Simulation summary

Formula & Symmetry & Functional & Remark & Orientationally averaged effective hole mass (harmonic average) [m₀] \\
\hline
NaRb$_{2}$TlI$_{6}$ & R$\bar{3}$ & PBEsol & doubtful & 1.466 \\